Crystal & System & Theory & Remark & d(Cu–Si) to the closest Si atom [Å] & Cu–Si stretching force constant for the nearest Si atom [eV/Å²] & Interatomic distance r_Cu–Si (2nd nearest Si) [Å] & k_stretch(Cu–Si) for the 2nd closest Si atom to Cu [eV/Å²] & Distance from Cu to each of its 3rd to 4th closest Si neighbors [Å] & Cu–Si bond-stretching force constant k (3rd–4th closest Si atoms) [eV/Å²] \\
\hline
zincblende SiC & copper dopant on a carbon site, charge +2, 1 unpaired electron & r2SCAN & rough, as its electronic state depends on the k-points & 2.15 & 11.8 & 2.16 & 10.3 & 2.23 & 7.9 \\